DFT results

- InGaZnO₄ with an amorphous structure, In atom (with a share of the trapped electrons; neighbours O at 2.11, 2.27, 2.32, 2.40 and 2.44 Å; nearest metal Ga at 2.65 Å; 2.29 Å from the defect) at an O vacancy holding one H (charge -1; as H on metal; the missing O was bonded to 3 In and 1 Ga; nearest metals Ga at 2.0 Å, Ga at 2.2 Å, In at 2.3 Å, In at 2.3 Å and In at 2.9 Å): LAK ΔSCF on r2SCAN geometries (remark: not checked against measurements; a learned potential made the glass; metals trap two of the electrons, and in HSE06 such forms are almost never as stable as charge +1; includes a lasting rearrangement of the glass; without the cell's charged background, about 0.2 eV higher per unit of positive charge) core-level In 3d binding-energy shift (relative to its element's mean in the defect-free film) -0.18 eV
- α-quartz silicon dioxide [No. 154], Tc incorporated on the Si sublattice (TcSi), charge-state-specific ground-state geometry: DFT-HSE06 (remark: the spin is unsure; not checked against measurements) transition level above valence band (0/-1) 4.84 eV, pressure coefficient of the transition level's height above the valence band (0/-1) 125 meV/GPa, pressure coefficient of the transition level's depth below the conduction band (0/-1) -20 meV/GPa